DFT results

r2SCAN meta-GGA predicts that SrBe2As2 [P-3m1] has a strongest Raman line above 50 cm⁻¹ of 388 cm⁻¹, a scattering efficiency of the strongest Raman line above 50 cm⁻¹ of 3312.9 10⁻⁹ per cm and steradian, a scattering efficiency of all the Raman lines above 50 cm⁻¹, longitudinal ones aside of 6652.7 10⁻⁹ per cm and steradian, a share of the strongest Raman line in the spectrum's area of 50 % and a highest vibration at Γ, without the longitudinal shift of 473 cm⁻¹.
r2SCAN meta-GGA predicts that Sm2VO4(PO4) [Pc, #7] has a strongest Raman line above 50 cm⁻¹ of 895 cm⁻¹, a scattering efficiency of the strongest Raman line above 50 cm⁻¹ of 118.3 10⁻⁹ per cm and steradian, a scattering efficiency of all the Raman lines above 50 cm⁻¹, longitudinal ones aside of 655.4 10⁻⁹ per cm and steradian, a share of the strongest Raman line in the spectrum's area of 18 % and a highest vibration at Γ, without the longitudinal shift of 1076 cm⁻¹.